Computed values

Crystal  Symmetry  System  Theory  Remark  Result
BaMn2PAs  No. 107  -  optB88-vdW  doubtful: it includes the strain energy of another functional's geometry  energy of formation -0.7 eV/atom
Ti5RuFe4  P4/mmm  (110) surface, 8.3 Å film  r2SCAN meta-GGA  -  surface energy 2.9 J/m2
Mg5Y3  Cmmm  neutral Mg interstitial, 32-atom cell  r2SCAN+SOC  -  density of states within about 0.4 eV of the Fermi level 0.717 states/eV per atom
Ca3Ag7Zn2  No. 166  -  HSE06 hybrid DFT  -  density of states within about 0.4 eV of the Fermi level 0.396 states/eV per atom
HfZrAuAg  No. 99  (1 1 0) slab, d_slab = 4.9 Å  HSEsol  doubtful: it includes the strain energy of another functional's geometry  surface energy 1.7 J/m2
VMnFeGa  No. 216  -  GGA-PBEsol  -  elastic constant C12 176.3 GPa; elastic constant C44 143.8 GPa; largest spin moment on one atom 0.806 μB; Poisson's ratio (Hill average) 0.285; longitudinal speed of sound in a polycrystal 6.848 km/s; transverse speed of sound in a polycrystal 3.757 km/s
Ru2Rh2NiAl5  -  (110)-cut slab, ca. 8 Å thick, outermost ruthenium exchanged for platinum  r2SCAN meta-GGA  doubtful  density of states within about 0.2 eV of the Fermi level 0.349 states/eV per atom
Ca2In2Bi3  No. 12  (1 0 0) slab, d_slab = 8.1 Å  optB88-vdW  -  work function 3.9 eV